{"formula": "α-cristobalite SiO2(101) with 4.9 single silanols per nm²", "case": "band of the bend of OH bonded to Hf and Si (one mode per cell) at the reacting site after the step O-SiMe3* + HfCl4 → O-HfCl3* + SiMe3Cl (earlier: SiMe3(NMe2) binds at O-H and loses NMe2 as HNMe2), 1.6 nm² cell", "xc": "DFT-PBEsol", "remark": "such values missed their lab check in r2SCAN+rVV10; the product may have lower forms", "ν̃_harm [1/cm]": 1149}